Simulation summary

Crystal & Space group & System & Functional & Mean lateral strain ε$_{lat}$ [%] \\
\hline
BeHgS2 & P-4m2 & -2.25% uniaxial strain along [001] & DFT-r2SCAN & 0.931 \\
tetragonal Ba2 Ir1 O4 & I4/mmm, no. 139 & -0.5% strain applied along the [110] axis & DFT-r2SCAN & 0.158 \\
tetragonal ordered Cd$_{0.25}$Zn$_{0.75}$O & P$\bar{4}$m2, no. 115 & -1% strain applied along the [001] axis & DFT-HSE06 & 0.447 \\
w-BN & P6$_{3}$mc, no. 186 & -1.2% strain applied along the [11$\bar{2}$0] axis & DFT-r2SCAN & 0.111 \\
tetragonal Ge2 Mo1 Ni2 Pd1 & P4mm, no. 99 & -0.5% strain applied along the [001] axis & DFT-r2SCAN & 0.206 \\
rhombohedral Cd2 Hg1 S4 Zn1 & R3m, no. 160 & +1% strain applied along the [1$\bar{1}$00] axis & DFT-HSE06 & -0.338 \\
GdGa3O6 & R3 & -2.4% uniaxial strain along [0001] & DFT-PBEsol & 0.546 \\
hexagonal Al5 C3 N1 & P6$_{3}$mc, no. 186 & -1% strain applied along the [11$\bar{2}$0] axis & DFT-r2SCAN & 0.213 \\
rhombohedral C1 O1 Zr2 & R$\bar{3}$m, no. 166 & -1% strain applied along the [0001] axis & DFT-r2SCAN & 0.262 \\
1T-ZrTe2 & P-3m1 & +3% uniaxial strain along [1-100] & r2SCAN+D3(BJ) & -0.623 \\
rhombohedral F3 Na3 O3 W1 & R3, no. 146 & +2.4% strain applied along the [0001] axis & DFT-r2SCAN & -0.561 \\
tetragonal ordered AgCl$_{0.75}$Br$_{0.25}$ & I$\bar{4}$2m, no. 121 & -0.75% strain applied along the [001] axis & DFT-r2SCAN & 0.357 \\